Computed values

low-density a-InGaZnO4 model with ρ = 4.75 g·cm⁻³, In atom (bonded to 6 O; 3.80 Å from the defect) at an O vacancy holding one H (charge -1; as H on metal; the missing O was bonded to 2 Ga and 1 Zn; nearest metals Zn at 1.7 Å, Ga at 1.7 Å, Ga at 2.9 Å, Ga at 3.5 Å and In at 3.8 Å) by r2SCAN meta-GGA (remark: such values missed their lab check, which had only other elements; a learned potential made the glass; metals trap two of the electrons, and in HSE06 such forms are almost never as stable as charge +1) => quadrupole coupling C_Q of ¹¹⁵In 109 MHz, field-gradient asymmetry η 0.27